ZrSe2-supported ZrSSe layer (S-Zr-Se bottom to top) in AbC CbA registry, stacking sequence read from the bottom up, capital letters denote anions, lattice-matched by strain; r²SCAN+rVV10 (remark: not checked against measurements); stacking energy with respect to AbC AcB: 64.97 meV per unit cell; interlayer gap Δz between the interfacial atomic planes: 3.624 Å; out-of-plane potential difference (top minus bottom, in vacuum): -92.7 mV
AbC BaC-stacked PtSSe on PtS2, with PtSSe ordered Se-Pt-S from the bottom, stacking sequence read from the bottom up, capital letters denote anions, lattice-matched by strain; LDA (remark: not checked against measurements); stacking energy with respect to AbC AcB: 19.51 meV per unit cell; interlayer gap Δz between the interfacial atomic planes: 2.739 Å; out-of-plane potential difference (top minus bottom, in vacuum): -589.3 mV; interlayer shear mode frequency in the rigid-layer approximation: 19.9 1/cm; LB mode frequency (rigid-layer approximation): 30.9 1/cm